[PBEsol] Sr2Mn2ZnSb3 (I4mm, tetragonal): magnetic moment per atom = 0.77 Bohr magnetons per atom